the reaction CH3CH(CH3)OH* → CH3CH(CH3)O* + H* on Ru(0001) precovered with 1.3 dmpd per nm², 1.59 nm² cell, dmpd: 2,4-dimethylpentadienyl by RPBE//rev-vdW-DF2 (remark: the clean surface's cell may differ in width) → change in apparent activation energy relative to the clean surface, both measured from the gas phase 0.04 eV
gas-phase abstraction Rh(EtCp)(cod) + CH3 → Rh(cyclo[CH2CH2CHCHCH2CHCHCH])(EtCp) + CH4, cod: 1,5-cyclooctadiene by ωB97M-V//ωB97X-D3(BJ) (remark: this method missed its lab check on activation energies) → doublet TS enthalpy relative to isolated reactants (T = 298 K) 34.4 kJ/mol
entrance-channel complex of the gas-phase RhCl(PF3) + H2S → RhH(SH)Cl(PF3) oxidative addition, triplet state by ωB97X-D3(BJ) → r(S–H) of the scissile bond 1.34 Å, MBO of the S–H bond that breaks in the reaction 0.95, r_Rh–S (bond formed during the reaction) 2.51 Å, Mayer bond order of the new Rh–S bond made by the reaction 0.51, r_Rh–H (bond formed during the reaction) 2.93 Å, Mayer bond order of the new Rh–H bond made by the reaction 0.00
Pt2Si [I4/mmm], free-standing 0.46 nm diameter [110] nanowire, 6 atoms per repeat, as Pt4Si2 by RPBE on rescaled r2SCAN geometries (remark: partly reconstructed from the ideal cut) → g(EF), electronic density of states per atom at the Fermi level 0.392 states/(eV atom)
reaction TiF4* → TiF3* + F* on Al-terminated γ-TiAl(110) precovered with 6.6 C2H5 per nm², A = 1.37 nm² by harmonic transition-state theory on RPBE//rev-vdW-DF2 (remark: the surface itself rearranges; the layer rearranges into a higher form than its reference, and a lower one may exist; may include a further rebuilding of the surface; may be too fast, as any rise to the separated fragments isn't counted; the reactant is unbound in this method, so this means little) → log10 k_fwd (s⁻¹) at 200 °C 12.3, log10 k_fwd (s⁻¹) at 300 °C 12.4, log10 k_fwd (s⁻¹) at 400 °C 12.5
the gas-phase ion-pair formation e⁻ + Fe(CO)3(py) → Fe(CO)3⁻ + pyridine⁺ + e⁻, py: pyridine by ωB97M-V//ωB97X-D3(BJ) (remark: not checked against measurements; far from the other functionals; a ground state's spin is unsure) → thermochemical onset at 0 K 9.08 eV
GaAs, complex of the gallium vacancy and silicon incorporated on the arsenic sublattice, spin state with total moment 1 μB for defect charge -1 and 0 μB for defect charge -2 by r2SCAN meta-GGA (remark: one charge is never the lowest (negative U); depends on the cell's size; from an extrapolated curve; such barriers missed their lab check, and real ones can be far lower) → classical barrier for hole capture at charge state -2 (configuration-coordinate diagram) 0.39 eV
non-crystalline In–Ga–Zn oxide with [In]:[Ga]:[Zn] = 1:3:6, Zn atom (neighbours O at 1.89, 2.00 and 2.02 Å; H at 1.65 Å; nearest metal Zn at 2.90 Å; 1.65 Å from the defect) at an O vacancy holding one H (charge +1; as H on metal; the missing O was bonded to 1 In, 1 Ga and 2 Zn; nearest metals Zn at 1.9 Å, Zn at 2.0 Å, Ga at 2.4 Å, In at 2.4 Å and Zn at 2.9 Å) by LAK on r2SCAN geometries (remark: such values missed their lab check; a learned potential made the glass) → ⁶⁷Zn quadrupole coupling C_Q (eQV_zz/h) 18.1 MHz, asymmetry parameter η of the electric field gradient tensor 0.74
BN, N knock-on, hexagonal BN structure, atom with 3 B neighbours, 192 atoms at 0 K, lattice from r2SCAN+rVV10, recoil direction [-0.1 -0.52 0.62 1] (77° from a bond), passing 1.2 Å from the B atom 3.0 Å along the path, one run with a 24.8 eV recoil by r2SCAN molecular dynamics → PE at 2.43 fs, referenced to the perfect lattice 1.30 eV, PE at 3.66 fs, referenced to the perfect lattice 2.64 eV, PE at 5.54 fs, referenced to the perfect lattice 5.17 eV, PE at 8.2 fs, referenced to the perfect lattice 8.84 eV, PE at 11.98 fs, referenced to the perfect lattice 12.92 eV, PE at 17.67 fs, referenced to the perfect lattice 17.00 eV
GaP, antimony incorporated on the gallium sublattice, spin state with total moment 0 μB for defect charge +2 and 1 μB for defect charge +1 by DD-r2SCAN (remark: such values missed their lab check) → lattice relaxation energy in charge state +2, starting from the relaxed structure of charge state +1 0.28 eV, electron–phonon coupling strength (Huang–Rhys factor) in charge state +2, from the geometry of charge state +1 10, ħω_eff, charge state q = +2, along the +2/+1 configuration coordinate 26 meV, lattice relaxation energy in charge state +1, starting from the relaxed structure of charge state +2 0.27 eV, electron–phonon coupling strength (Huang–Rhys factor) in charge state +1, from the geometry of charge state +2 10, ħω_eff, charge state q = +1, along the +2/+1 configuration coordinate 25 meV
amorphous indium-zinc oxide (1:1 In:Zn), O atom (of a hydroxyl; neighbours Zn at 1.99 Å (which has 4 O), Zn at 2.02 Å (5 O), Zn at 2.08 Å (4 O); H at 0.985 Å; 0.99 Å from the defect) at interstitial H (charge -1; as a hydroxyl; nearest metals In at 2.2 Å, Zn at 2.3 Å, Zn at 2.3 Å, Zn at 2.5 Å and Zn at 2.8 Å) by HSE06 ΔSCF on r2SCAN geometries (remark: a learned potential made the glass; it may ionize in a larger cell; metals trap two of the electrons, and in HSE06 such forms are almost never as stable as charge +1; without the cell's charged background, about 0.2 eV higher per unit of positive charge) → O 1s BE shift vs. mean O BE of the defect-free film 1.53 eV
Ru at an Hf site in a-Hf41Si11N48, mean of the per-site values by PBEsol on r2SCAN geometries (remark: not checked against measurements; a learned potential made the glass; some hops don't start from their lowest state; the electronic state varies in some hops; sites were chosen for an easy hop of the host's atom) → activation energy of the vacancy hop relative to that of Hf itself (difference in barriers minus vacancy binding) -0.47 eV
amorphous In-Zn oxide (In:Zn = 1:5), Zn atom (bonded to 4 O at 1.95 to 2.04 Å), defect-free, quenched sample 5 by r2SCAN meta-GGA (remark: such values missed their lab check; a learned potential made the glass) → ⁶⁷Zn quadrupole coupling C_Q (eQV_zz/h) 32.6 MHz, asymmetry parameter η of the electric field gradient tensor 0.26
oxygen vacancy (V_O) in the vicinity of the β-Ga2O3(-201)/amorphous SiO2 interface, 5.1 Å into the amorphous SiO2 from interface 1, total charge 0, reaction: Si-Si + a free H atom → Si• + H-Si, or a bridge of H by r2SCAN+rVV10 (remark: one path at one site in one model; the start is hardly a minimum; not checked against measurements) → Ea (forward) 0.02 eV, reaction energy ΔEr (EFS − EIS) -1.26 eV
rutile SnO2 [No. 136], complex of gallium incorporated on the tin sublattice and fluorine incorporated on the oxygen sublattice, +1 charge state, S = 1/2, symmetry close to Cs by DD-PBE0 on HSE06 geometries → N↑ − N↓ summed over all F atoms 0.00 electrons, N↑ − N↓ summed over all Ga atoms -0.01 electrons, N↑ − N↓ summed over all O atoms 1.02 electrons, N↑ − N↓ summed over all Sn atoms -0.01 electrons
clean Si(100) (p(2×2), buckled dimers), one impact of a neutral 25 eV Kr atom, normal incidence, impact parameters 1.79 Å to top-layer Si and 0.84 Å to Si at depth 1.4 Å, slab at 0 K, depth measured from the topmost host atom, positive inward by r2SCAN molecular dynamics (remark: one trajectory, not a mean) → projectile kinetic energy at 1.3 fs 25.00 eV, projectile kinetic energy at 9.8 fs 24.90 eV, projectile kinetic energy at 18.5 fs 24.42 eV, projectile kinetic energy at 27.2 fs 23.05 eV, projectile kinetic energy at 36.3 fs 20.15 eV, projectile kinetic energy at 46.3 fs 15.70 eV
the gas-phase oxidative addition RhH(PF3)3 + HI → RhH2I(PF3)3 by ωB97X-D3(BJ) → iodine–hydrogen distance across the broken bond in the product 3.22 Å, Mayer bond index for the cleaved I-H bond in the product 0.00, product Rh-I bond length (bond formed by the reaction) 2.69 Å, Mayer bond order between the newly bonded Rh and I atoms in the product 0.83, product Rh-H bond length (bond formed by the reaction) 1.58 Å, Mayer bond order between the newly bonded Rh and H atoms in the product 0.80
amorphous Si3N4 with NH2 and NH surface densities of 4.3 and 4.3 nm⁻², etch step (*N)SiF3 + HF(g) + HF(g) → *NH + HF(g) + SiF4(g) (HF breaking the last Si-N back bond, with a second HF as the proton's relay; once the site has reacted with 2 HF; the site also has a dative bond to *NH2), reactant geometry at Si: r(Si–F) = 1.61, 1.61, 1.63 Å and r(Si–N) = 1.73, 2.15 Å, scissile bond 1.73 Å, A_cell = 1.16 nm² by HSE06-D3(BJ)//r2SCAN+rVV10 (remark: not checked against measurements; its edge-sharing tetrahedra may be unusually reactive; one patch of a glass that a learned potential made; one site of one small amorphous model; the by-product is still bonded; the surface is metastable, as it has a lower form) → energy of the adsorbed products relative to the separated reactants -1.36 eV, desorption energy E_des of both gas-phase products 1.02 eV
rhombohedral YOF [No. 166], chromium incorporated on the yttrium sublattice by HSE06 hybrid DFT (remark: less sure for a partly filled d or f shell; the carriers may be the host's own; a charge may not be stable; the host's gap may be too narrow; this method missed its lab check) → (3+/2+) level relative to the valence band maximum 0.62 eV, (3+/2+) level's depth below the conduction band minimum 6.02 eV, (-/2-) level relative to the valence band maximum 6.00 eV, (-/2-) level's depth below the conduction band minimum 0.64 eV
the transition state of the gas-phase protolysis AlH(CH3)Cl + H2 → AlH2Cl + CH4, singlet path by ωB97X-D3(BJ) → abs(ν_imag) 1464 cm-1, length of the extra aluminum-hydrogen bond connecting the two reaction partners 1.65 Å, MBO(Al–H) for the additional bond between reactants 1 and 2 0.32, q_Hirshfeld (first reactant fragment) 0.00 e
rearranged form of bare monoclinic ZrO2(001), after replacing 11.2 O per nm² by S, reaction O(surface) + H2S(g) → S(surface) + H2O(g), cell area 1.07 nm² by rev-vdW-DF2//r2SCAN+rVV10 (remark: not checked against measurements; a rebuilt layer, which a real surface needn't reach) → integral reaction energy at this coverage, averaged from zero coverage 0.30 eV, average ΔE of reaction over the coverage range from 8.4 per nm² to the present coverage 0.53 eV
reaction Cu(hfac)2* → Cu(hfac)* + hfac* on Al/Cu-terminated θ-CuAl2(101), hfac: hexafluoroacetylacetonate by r2SCAN+rVV10//rev-vdW-DF2 (remark: this method puts whole depositions too far uphill; a bond is so stretched that an adsorbate may be little more than its pieces; the surface itself rearranges) → energy of reaction with all species adsorbed separately -1.68 eV
amorphous SiO2 surface carrying 4.1 × 10¹⁴ OH/cm², gain peak (mostly the O-H stretch of hydrogen-bonded OH bonded to Si; the lower in wavenumber of 2 such) in the infrared difference spectrum (after less before, reacting groups only, field normal to the surface, 20 cm-1 line width) of the step O-H* + SiMe3(NEt2) → O-SiMe2(NEt2)* + CH4, simulation cell of 1.5 nm² by r2SCAN+rVV10 (remark: such values missed their lab check in r2SCAN+rVV10; one small patch, and a learned potential made the glass; the product may have lower forms) → harmonic frequency 2834 cm-1
Mg at an Ti site in a-Ti38B25N37, mean of the per-site values by r2SCAN meta-GGA (remark: not checked against measurements; a learned potential made the glass; some hops don't start from their lowest state; sites were chosen for an easy hop of the host's atom) → binding energy with an adjacent titanium vacancy, positive when binding is favorable 0.20 eV, energy barrier for hopping into an adjacent Ti vacancy 0.29 eV, activation energy of the vacancy hop relative to that of Ti itself (difference in barriers minus vacancy binding) -1.32 eV